Computed values

hybrid DFT (HSE06) gives Na$_2$SnI$_2$Cl$_2$ in Cmmm, No. 65 an E$_{mix}$ (ref. Na$_2$SnI$_4$ and Na$_2$SnCl$_4$, both Cmmm) of 10.33 meV per atom.